DFT results

Formula	System	Theory	Remark	Result
first intermediate in the aqueous cleavage of the Si-N bond of SiF3-NH2 (a cluster model of silicon nitride) by F⁻	3 further explicit waters, etchant at 1 mol/L, associative path; at this point: adduct	B3LYP-D4/C-PCM	-	length of the Si–N bond to the leaving group 1.723 Å
fifth transition state in the aqueous cleavage of the Si-N bond of Si(NH2)2F-NHSiH3 (a cluster model of silicon nitride) by HF	4 further explicit waters, etchant at 1 mol/L, associative path; at this point: H transfer	B3LYP-D4/C-PCM	a structure keeps a stray imaginary mode; the vibrations don't confirm a saddle	length of the Si–N bond to the leaving group 2.005 Å; magnitude of the imaginary frequency ν‡ 14 1/cm
fourth intermediate in the aqueous cleavage of the Si-N bond of Si(NH2)3-NHCH3 (a cluster model of SiCN) by HF with H3O⁺	3 further explicit waters, etchant at 1 mol/L, its parts already together, associative path; at this point: adduct	B3LYP-D4/C-PCM	-	length of the Si–N bond to the leaving group 1.981 Å
fourth transition state in the aqueous cleavage of the Si-N bond of SiF3-NHSiH3 (a cluster model of silicon nitride) by NH3	3 further explicit waters, etchant at 1 mol/L, associative path; at this point: Si-N breaks	B3LYP-D4/C-PCM	-	length of the Si–N bond to the leaving group 3.116 Å; magnitude of the imaginary frequency ν‡ 64 1/cm
first intermediate on the aqueous Si–N cleavage pathway for H₂SO₄-assisted water attack on the silicon nitride cluster Si(NHSiH₃)₂(OH)-NHSiH₃	3 further explicit waters, etchant at 1 mol/L, its parts already together, associative path; at this point: adduct	B3LYP-D4/C-PCM	-	length of the Si–N bond to the leaving group 1.971 Å
reactant complex of the gas-phase reaction Si(CH3)3(NHSi(CH3)3) + C6H5OH → Si(CH3)3(OC6H5) + Si(CH3)3(NH2)	singlet; second reactant: a molecular model of a phenolic hydroxyl; surface modeled: an oxidised carbon mask, or a resist	ωB97X-D3(BJ)	-	Si–N separation for the bond that undergoes scission in the reaction 1.75 Å; Mayer bond order of the Si–N bond broken in the reaction 0.97; H–O separation for the bond that undergoes scission in the reaction 0.98 Å; Mayer bond order of the H–O bond broken in the reaction 0.91; silicon–oxygen distance for the bond that the reaction forms 3.67 Å; Si–O Mayer BO (bond made in the reaction) 0.03
TS2 of Si-N scission by H₂SO₄(aq) (silicon nitride modeled as the cluster Si(NH₂)₂(OH)-NHSiH₃)	3 further explicit waters, etchant at 1 mol/L, its parts already together, associative path; at this point: Si-O forms	B3LYP-D4/C-PCM	-	length of the Si–N bond to the leaving group 1.713 Å; magnitude of the imaginary frequency ν‡ 76 1/cm; d(Si–O) of the forming bond 3.149 Å; angle between the incoming and leaving groups at the reaction center 168 deg
gas-phase reaction Si(CH3)2(N(CH3)2)2 + SiH3NHSiH3 → Si(CH3)2(N(CH3)2)(N(SiH3)2) + HN(CH3)2	second reactant: a molecular model of an imide bridge; surface modeled: silicon nitride	ωB97X-D3(BJ)	-	d(Si-N) for the reacting bond of reactant 1 1.73 Å; BO_Mayer(Si–N) of the reacting bond in reactant 1 1.09; q(Si) (Hirshfeld, reactant 1) 0.43 e; length of the reacting H–N bond in the second reactant 1.01 Å; H-N Mayer BO (reacting bond, reactant 2) 0.91
transition state of the gas-phase ligand exchange Si(CH3)3(N(CH3)2) + SiH2Cl2 → SiCl(CH3)3 + SiH2ClN(CH3)2	singlet pathway	ωB97X-D3(BJ)	-	breaking silicon–nitrogen bond distance 2.07 Å; Mayer bond order (MBO) of the Si–N bond being broken 0.60; breaking silicon–chlorine bond distance 2.44 Å; Mayer bond order (MBO) of the Si–Cl bond being broken 0.48; bond-forming Si···Cl distance 2.41 Å; Mayer bond index for the forming Si-Cl bond 0.58
the third transition state in the aqueous cleavage of the Si-N bond of Si(NH2)2F-NHSiH3 (a cluster model of silicon nitride) by water (helped by acetic acid)	3 further explicit waters, etchant at 1 mol/L, associative path; at this point: H transfer	B3LYP-D4/C-PCM	-	length of the Si–N bond to the leaving group 1.803 Å; magnitude of the imaginary frequency ν‡ 982 1/cm
the first intermediate in the aqueous cleavage of the Si-N bond of Si(NH2)F2-NH2 (a cluster model of silicon nitride) by HF	3 further explicit waters, etchant at 1 mol/L, associative path; at this point: adduct	B3LYP-D4/C-PCM	-	length of the Si–N bond to the leaving group 1.687 Å; Si-O bond length (entering group) 1.829 Å; angle θ between the newly formed bond and the bond to the leaving group (LG) 91 deg
second intermediate in the aqueous cleavage of the Si-N bond of Si(NH2)2(OH)-NHSiH3 (a cluster model of silicon nitride) by water	3 further explicit waters, in pure water, associative path; at this point: adduct	B3LYP-D4/C-PCM	-	length of the Si–N bond to the leaving group 1.738 Å
third transition state in the aqueous cleavage of the Si-N bond of Si(NHSiH3)2(OH)-NHSiH3 (a cluster model of silicon nitride) by F⁻	3 further explicit waters, etchant at 1 mol/L, associative path; at this point: Si-N breaks and H transfer	B3LYP-D4/C-PCM	-	length of the Si–N bond to the leaving group 2.155 Å; magnitude of the imaginary frequency ν‡ 637 1/cm
the reactant complex of the gas-phase reaction Si(CH3)3(N(CH3)2) + cyclo[OSiH2OSiH2] → Si(CH3)3(OSiH2OSiH2N(CH3)2)	singlet; second reactant: a molecular model of a siloxane ring of two Si; surface modeled: silica	ωB97X-D3(BJ)	-	Si–N separation for the bond that undergoes scission in the reaction 1.82 Å; Mayer bond order of the Si–N bond broken in the reaction 0.82; Si–O separation for the bond that undergoes scission in the reaction 1.71 Å; Mayer bond order of the Si–O bond broken in the reaction 0.94; silicon–oxygen distance for the bond that the reaction forms 3.04 Å; Si–O Mayer BO (bond made in the reaction) 0.03
third transition state in the aqueous cleavage of the Si-N bond of SiF3-N(SiH3)2 (a cluster model of silicon nitride) by water (helped by NH4⁺)	3 further explicit waters, etchant at 1 mol/L, associative path; at this point: H transfer	B3LYP-D4/C-PCM	-	length of the Si–N bond to the leaving group 1.817 Å; magnitude of the imaginary frequency ν‡ 1064 1/cm
second intermediate in the aqueous cleavage of the Si-N bond of Si(OH)3-N(SiH3)2 (a cluster model of silicon nitride) by water	3 further explicit waters, in pure water, associative path; at this point: adduct	B3LYP-D4/C-PCM	-	length of the Si–N bond to the leaving group 2.065 Å